Simulation summary

| compound | space group | theory | remark | result |
|---|---|---|---|---|
| TiSnO4 | Cm | r2SCAN | signs depend on the cell's orientation | piezoelectric stress coefficient (e11) -0.82 C/m²; piezoelectric stress coefficient (e12) 0.31 C/m²; piezoelectric stress coefficient (e13) -0.27 C/m²; piezoelectric stress coefficient (e15) 0.36 C/m²; piezoelectric stress coefficient (e24) -0.10 C/m²; piezoelectric stress coefficient (e26) -0.28 C/m² |
| AgAsO2 | C2 | r2SCAN | signs depend on the cell's orientation | piezoelectric stress coefficient (e14) -0.11 C/m²; piezoelectric stress coefficient (e16) -0.06 C/m²; piezoelectric stress coefficient (e21) -0.08 C/m²; piezoelectric stress coefficient (e22) -0.70 C/m²; piezoelectric stress coefficient (e23) -0.11 C/m²; piezoelectric stress coefficient (e25) -0.04 C/m² |
| Ca2LaSbO6 | Pc | r2SCAN | signs depend on the cell's orientation | piezoelectric stress coefficient (e11) 0.08 C/m²; piezoelectric stress coefficient (e12) -0.33 C/m²; piezoelectric stress coefficient (e13) -0.08 C/m²; piezoelectric stress coefficient (e15) -0.14 C/m²; piezoelectric stress coefficient (e24) -0.03 C/m²; piezoelectric stress coefficient (e26) -0.08 C/m² |
| Ag$_{3}$In$_{2}$GaSe$_{6}$ | C2 | r²SCAN+rVV10 and r²SCAN | signs depend on the cell's orientation | piezoelectric stress coefficient (e34) 0.33 C/m²; piezoelectric stress coefficient (e36) 0.00 C/m² |
| In$_{7}$RhGeO$_{8}$ | F$\bar{4}$3m | r2SCAN | signs depend on the cell's orientation | piezoelectric stress coefficient (e14) -0.47 C/m² |
| ordered Mg$_{0.75}$Cd$_{0.25}$Te | P$\bar{4}$m2 | r²SCAN+rVV10 and r²SCAN | signs depend on the cell's orientation | piezoelectric stress coefficient (e15) -0.13 C/m²; piezoelectric stress coefficient (e31) -0.14 C/m² |
| ZnTiNb2O8 | P2 | r2SCAN | signs depend on the cell's orientation | piezoelectric stress coefficient (e34) 4.16 C/m²; piezoelectric stress coefficient (e36) 2.03 C/m² |
| Mg$_{2}$Sn$_{2}$As$_{3}$P | C2 | r²SCAN+rVV10 and r²SCAN | signs depend on the cell's orientation | piezoelectric stress coefficient (e34) -0.06 C/m²; piezoelectric stress coefficient (e36) -0.06 C/m² |